DFT results

crystal & system & theory & remark & energy to move that O into the electrode [eV] \\
\hline
a shorted capacitor of polar (Pca21) HfO2 (001) between NiSi2(110) electrodes & 8 cation planes thick, fluorite-type NiSi2 strained to fit the film, abrupt single-domain model, polarization counted from cubic fluorite, polarized from bottom to top, with one O moved from the film's outermost layer into the electrode at the top interface, one per 79 Å², neutral cell & LDA on r²SCAN+rVV10 geometries & the same calculation in r2SCAN+rVV10 missed its lab check; includes a change in the film far from the defect & 2.94 \\